First-principles data

AgCuAl6 (space group Fm-3m), neutral Cu vacancy, 32-atom cell
functional: r²SCAN
remark: doubtful
mean density of states in a window of roughly ±0.4 eV centred on EF: 0.372 states/eV per atom

In7Zn (space group Fm-3m)
functional: HISS
remark: doubtful
mean density of states in a window of roughly ±0.4 eV centred on EF: 0.466 states/eV per atom

GePd2Sc2 (space group C2/c), Au_Pd, 1 out of 12
functional: r²SCAN
mean density of states in a window of roughly ±0.4 eV centred on EF: 0.501 states/eV per atom

LaAu6Si2 (space group P4/mmm)
functional: GGA-PBEsol
mean density of states in a window of roughly ±0.4 eV centred on EF: 0.334 states/eV per atom

ZrRhAs (space group P31m), neutral Zr vacancy, 27-atom cell
functional: r²SCAN
remark: doubtful: the average over energy may be far from the value at the Fermi level itself, and can even change the other way
mean density of states in a window of roughly ±0.4 eV centred on EF: 0.518 states/eV per atom

Ca2InPd4Sb3 (space group P-4m2)
functional: r²SCAN
mean density of states in a window of roughly ±0.4 eV centred on EF: 0.465 states/eV per atom

CaHfMg14 (space group P-6m2), Li_Mg (next to 2 Ca and 10 Mg), 1 out of 28
functional: r²SCAN
mean density of states in a window of roughly ±0.4 eV centred on EF: 0.514 states/eV per atom

MoN (space group P3m1)
functional: HSE
mean density of states in a window of roughly ±0.4 eV centred on EF: 0.467 states/eV per atom